First-principles data

Compound; Symmetry; Case; observed; Theory; Remark; Result
monoclinic In3PAsSb; Cm; -1.2% biaxial strain parallel to (100); -; PBEsol; -; "length of lattice vector a 14.49 Å; length of lattice vector b 4.291 Å; cell parameter along the c axis 6.068 Å; ρ 5.546 g/cm^3; average nearest-neighbor distance ⟨dNN⟩ 2.593 Å; minimum first-shell coordination distance d_min of Sb 2.754 Å"
orthorhombic ordered GaTe0.5S0.5; Fmmm; -; -; r2SCAN; -; ΔHf -0.35 eV atom⁻¹
trigonal Pb3HfZrTiO9; P3m1; (0001) biaxial strain, ε∥ = +2%, ε⊥ = 0; -; PBEsol; -; "harmonic average of the effective mass of holes over crystal directions 0.765 m_e; strain energy 10.85 meV per atom; average in-plane normal stress (+ tensile, − compressive) 6.502 GPa"
rhombohedral YAgOSe; R3m; under 4 GPa; -; PBE; -; atomic volume 18.2 A^3/atom
orthorhombic NbCoCu; Imma; -; -; PET-OMat-S (machine-learned potential); -; compression modulus 179 GPa
KAgVF6; F-43m; -; -; HSE06; -; magnetic moment 0.11 μB per atom
rhombohedral Mg2TiSiO6; R3; +2.4% [11-20] uniaxial strain; -; PBEsol; -; atomic volume 9.4 A^3/atom
tetragonal Rb2SnCl6; P4/mnc; -; Rb2SnCl6 (Fm-3m): formation enthalpy = -1529 kJ/mol (single crystal, 298 K); LDA; doubtful: it includes the strain energy of another functional's geometry; ΔHf -1.86 eV atom⁻¹
orthorhombic ZnSb; -; -; -; PBEsol; -; lowest ω_opt(Γ) (< 0 if imaginary) 33.71 cm^-1
SnGeSi6; R3m; -; -; PET-MAD-S 1.6 (machine-learned potential); -; compression modulus 77 GPa
cubic SnS2O6; Pa-3; -; -; MACE-MPA-0 (machine-learned potential); without LO-TO splitting; maximum zone-center phonon frequency (no LO-TO splitting) 906 cm^-1
monoclinic CoMnV2O7; C2; +3% [010] uniaxial strain, lateral dimensions fixed; -; MACE-MPA-0 (machine-learned potential); -; "strain energy 4.928 meV per atom; uniaxial stress σ (positive in tension) 4.043 GPa"
Co3Cu2; Immm; -; -; MACE-MPA-0 (machine-learned potential); -; ΔHf 0.14 eV atom⁻¹
tetragonal BaSrTi2O6; P4/mmm; +2.4% biaxial strain parallel to (110); -; LDA; doubtful; harmonic average of the effective mass of holes over crystal directions 1.157 m_e
hexagonal ordered In0.5Ga0.5S; P-6m2; -3.6% [0001] uniaxial strain; -; HSE06@PBE; -; computed lowest direct band-gap energy E_dir 1.505 eV
orthorhombic Mg6SnAs; Amm2; -; -; PET-OMat-S (machine-learned potential); without LO-TO splitting; maximum zone-center phonon frequency (no LO-TO splitting) 281 cm^-1